DFT results

Crystal & Space group & Functional & Quadrupole coupling size (Ni) [MHz] & Highest NQR line (Ni) [MHz] & Field gradient Vzz (N) [×10²¹ V/m²] & Field gradient's asymmetry (N) & Quadrupole coupling size (N) [MHz] & Highest NQR line (N) [MHz] \\
\hline
PdNiCo$_{2}$N & P4/mmm & r²SCAN & 5.16 & 2.58 & 1.01 & 0.00 & 0.499 & 0.374 \\